[PBEsol] LaRu2Zn2C in No. 123, neutral C monovacancy (VC), 24-atom supercell, referenced to the pure elements: ΔEf = 1.8 eV
[HSE06] Ti8Al7Ge in No. 74, two widely spaced dopants: average DOS within approximately ±0.4 eV of the Fermi level = 0.532 states/eV per atom
[BEEF-vdW] NiSb2 in No. 205, (001) surface, slab thickness = 6.2 Å: average DOS within approximately ±0.2 eV of the Fermi level = 0.336 states/eV per atom
[SevenNet-0 (machine-learned potential)] SrTa2Nb2O6 in No. 123, neutral O monovacancy (VO) (3-fold site), 33-atom supercell, referenced to the pure elements: ΔEf = 5.9 eV
[r²SCAN+D3(BJ)] NbVB in I4/mmm, (001) surface, 6.5 Å film: average DOS within approximately ±0.2 eV of the Fermi level = 0.666 states/eV per atom
[sX-LDA] Sc2SbTe in No. 123, (110) surface, slab thickness = 14.5 Å: calculated band gap = 0.0 eV
[PET-OMat-S (machine-learned potential)] CoCu3Sn6 in No. 14, (001) surface, slab thickness = 13.7 Å: E_surf = 0.7 J m-2
[r²SCAN+rVV10] NiAs-type CoS in No. 194, (10-10) surface, slab thickness = 5.7 Å: average DOS within approximately ±0.2 eV of the Fermi level = 0.955 states/eV per atom
[PET-OMat-S (machine-learned potential)] ordered Pb2CdS1.5Se1.5 in No. 12: Voigt–Reuss–Hill shear modulus = 21.23 GPa, VRH Young's modulus = 56.05 GPa, polycrystalline Poisson's ratio ν (Hill average) = 0.320, polycrystalline longitudinal elastic wave velocity vl = 3.324 km/s, polycrystalline shear wave velocity = 1.710 km/s, elastic Debye temperature θD = 191.4 K
[PBEsol] Sc2Hf3N4 in P-3m1: ΔHf = -1.8 eV/atom
[LDA] MnBr2 in No. 186, 2D form, thickness of 2 layers: E_vac − E_VBM = 6.0 eV
[HSE06] Li2SnI4 in No. 2, neutral I monovacancy (VI) (5-fold site), 35-atom supercell: calculated E_LUMO − E_HOMO = 0.861 eV, total spin moment per cell = 1 Bohr magnetons, largest atomic spin magnetic moment = 0.253 Bohr magnetons
[HSE06] LiMoS2 in No. 2, N replacing S (NS) (site 3 of 4), 1-in-24 replacement: calculated width of the largest electronic gap close to EF = 1.536 eV, calculated E_LUMO − E_HOMO = 1.536 eV, total spin moment per cell = 1 Bohr magnetons, largest atomic spin magnetic moment = 0.991 Bohr magnetons
[HSE06] Li6S2Se in No. 139, (101) surface, slab thickness = 4.0 Å: calculated band gap = 4.0 eV
[vdW-DF2] Ca2Cu4ZnGe3 in No. 115: average DOS within approximately ±0.4 eV of the Fermi level = 0.404 states/eV per atom
[MS0] Sr3Al2Si2 in No. 12: average DOS within approximately ±0.4 eV of the Fermi level = 0.270 states/eV per atom